{"compound": "(10-10)-oriented MnFe6Ge2 surface", "space_group": "P-3m1, #164", "method": "DFT (r2SCAN)", "γ_surf [J/m^2]": 2.00}
{"compound": "cristobalite-type PON", "space_group": "I2_12_12_1, #24", "system": "temperature: 300", "method": "hybrid DFT (HSE06)", "lattice contribution to the thermal conductivity at room temperature, maximum over all directions (Boltzmann transport, HSE06) [W/m-K]": 58.56, "Tr(κ_L)/3 of the isotope-pure crystal at room temperature from the phonon Boltzmann equation with HSE06 [W/m-K]": 52.85, "four-phonon scattering fraction for heat-carrying phonons at room temperature (BTE, HSE06) [%]": 10.0, "thermal-conductivity-weighted median phonon mean free path at room temperature from HSE06 BTE calculations [nm]": 52.6, "HSE06 lattice thermal conductivity in the a direction at room temperature from the phonon BTE [W/m-K]": 52.99, "b-axis lattice thermal conductivity at room temperature (HSE06, phonon BTE) [W/m-K]": 58.56}
{"compound": "Sb2Te3", "space_group": "P-3m1, #164", "measured": "Sb2Te3 (R-3m): cohesive energy = 2.53 eV per atom (heats of formation); Sb2Te3 (tetradymite, R-3m): density = 6.44 g/cm³", "method": "r2SCAN+rVV10", "theoretical density [g/cm^3]": 6.23, "decomposition energy ΔE_d (compound minus competing phases) [meV/atom]": -31, "cohesive energy [eV atom⁻¹]": 2.75}
{"compound": "MnNb2O6", "space_group": "Pbcn, #60", "measured": "static permittivity = 22.4 (ceramic, microwave frequency)", "method": "PBEsol+U", "static relative permittivity": 23.9}
{"compound": "ZnB2S4", "space_group": "I-4", "method": "G0W0 from r2SCAN, with spin-orbit coupling where it matters, at 300 K", "G0W0 hole density-of-states effective mass [m_0]": 1.82}
{"compound": "AuGaS2", "space_group": "Fdd2, #43", "method": "r2SCANh", "calculated smallest direct gap [eV]": 2.98, "theoretical density [g/cm^3]": 6.24}
{"compound": "SnGeSeS", "space_group": "Pmc2_1, #26", "system": "temperature: 900, bands: hse06, carriers: electrons, doping: 19", "method": "strained cells' stresses (r2SCAN+rVV10)", "longitudinal elastic constant supplied to AMSET [GPa]": 62}
{"compound": "ScSnS3", "space_group": "R-3, #148", "method": "DFT (r2SCAN)", "hole effective mass in the heaviest direction [m_0]": 2.26, "vertical energy spacing from the valence band edge to the next band below [eV]": 1.06, "smallest separation ΔE_min to the next band for near-edge hole states [eV]": 0.68, "absolute VBM offset between spin channels [eV]": 0.00}
{"compound": "zinc-blende BAs", "measured": "band gap = 1.8 eV (approximate value)", "method": "QSGW", "calculated E_gap [eV]": 2.23}
{"compound": "SnGeTeSe", "space_group": "Pmn21", "system": "temperature: 900, bands: hse06, carriers: holes, doping: 19", "method": "phonons at Γ and the response to a field (r2SCAN+rVV10)", "static dielectric constant used in AMSET": 25.5, "effective polar optical phonon energy [meV]": 21}
{"compound": "CdIn2SiTe4", "space_group": "I-42m", "system": "(321) surface", "method": "DFT (r2SCAN)", "γ_surf [J/m^2]": 0.21}
{"compound": "LaSiBO5", "space_group": "Pc", "method": "MPB, on r2SCAN with the gap of HSE06", "minimum wavelength for anomalous GVD in a waveguide [nm]": 562}
{"compound": "CoFeAu2O4", "space_group": "P2/m", "method": "r2SCAN+U", "E_form [eV atom⁻¹]": -0.96}
{"compound": "Mg2TaN3", "space_group": "Cmc2_1, #36", "method": "DFT (r2SCAN)", "volume per atom [A^3/atom]": 13.2}
{"compound": "MgIn2P4", "space_group": "I-42d, #122", "method": "HSE06 with spin-orbit coupling where it matters, averaged at 300 K, over all directions", "HSE06 mean hole effective mass m_h* [m_0]": 1.12}
{"compound": "Sc3TeSe", "space_group": "P21/m", "method": "DFT (r2SCAN)", "theoretical density [g/cm^3]": 4.78, "decomposition energy ΔE_d (compound minus competing phases) [meV/atom]": 79, "cohesive energy [eV atom⁻¹]": 4.58, "density of states at the Fermi energy [per eV per atom]": 0.45}
{"compound": "BaCe2O2Te2", "space_group": "I4/mmm, #139", "method": "DFT (r2SCAN)", "K_0 [GPa]": 55}
{"compound": "ZrMo2N4", "space_group": "Cc, #9", "method": "DFT (r2SCAN)", "shear elastic modulus [GPa]": 124, "Young's modulus (Y) [GPa]": 321}
{"compound": "(013)-oriented CaAlSi surface", "space_group": "Pnma, #62", "method": "DFT (r2SCAN)", "work function [eV]": 3.30}
{"compound": "LiTaO2", "space_group": "P63/mmc", "method": "DFT (r2SCAN)", "volume per atom [A^3/atom]": 9.5}
{"compound": "BaBi7O", "space_group": "P-3m1", "method": "DFT (r2SCAN)", "volume per atom [A^3/atom]": 35.0}
{"compound": "(001)-oriented AgO surface", "space_group": "P2/c, #13", "method": "DFT (r2SCAN)", "work function [eV]": 5.65}
{"compound": "MnPtO4", "space_group": "P2_12_12, #18", "method": "r2SCAN+U", "theoretical density [g/cm^3]": 8.69, "decomposition energy ΔE_d (compound minus competing phases) [meV/atom]": 9}
{"compound": "Na3SbSeS3", "space_group": "R3c, #161", "method": "r2SCAN+rVV10", "shear elastic modulus [GPa]": 13, "Young's modulus (Y) [GPa]": 33}
{"compound": "SrCa6Pd3O12", "space_group": "P2/c, #13", "method": "r2SCAN with the gap of HSE06, with independent particles", "extinction coefficient k of the film at 193 nm": 1.21, "real part of the film's complex refractive index at 193 nm": 2.26}
{"compound": "BeAs2", "space_group": "C2/c, #15", "method": "DFT (r2SCAN)", "theoretical density [g/cm^3]": 4.65, "decomposition energy ΔE_d (compound minus competing phases) [meV/atom]": -137, "cohesive energy [eV atom⁻¹]": 3.42}
{"compound": "(010)-oriented SbTe4 surface", "space_group": "C2/m, #12", "method": "r2SCAN+rVV10", "remark": "perhaps lowered by a distortion", "γ_surf [J/m^2]": 0.27}
{"compound": "Ca2Nb2O7", "space_group": "Cc", "method": "DFT (r2SCAN)", "shear elastic modulus [GPa]": 74, "Young's modulus (Y) [GPa]": 190}
{"compound": "Zr2Nb4Pb", "space_group": "I4/mmm, #139", "method": "linear response in r2SCAN", "λ": 0.89}
{"compound": "Pt4InBi2Te", "space_group": "P-6m2, #187", "method": "DFT (r2SCAN)", "E_form [eV atom⁻¹]": -0.35}
{"compound": "Mo3AlGe5", "space_group": "C2, #5", "system": "spin polarization neglected", "method": "DFT (r2SCAN)", "calculated E_gap [eV]": 0.00}
{"compound": "CsLiZn2Te3", "space_group": "P4_2/mmc, #131", "method": "r2SCAN+rVV10", "volume per atom [A^3/atom]": 31.3}